an O vacancy holding two H in amorphous InGaZnO4 (cooled at 270 K/ps) (mean over sites) was studied in r2SCAN + transition-state theory (remark: a learned potential made the glass; not checked against measurements; in r2SCAN it would probably ionise first at some sites), where its log₁₀(k/s⁻¹), 2 M–H → M–H + hydroxyl via the lowest barrier, charge state 0, 100 °C equals -1.7, its log₁₀(k/s⁻¹), 2 M–H → M–H + hydroxyl via the lowest barrier, charge state 0, 250 °C equals 2.6 and its log₁₀(k/s⁻¹), 2 M–H → M–H + hydroxyl via the lowest barrier, charge state 0, 400 °C equals 5.1.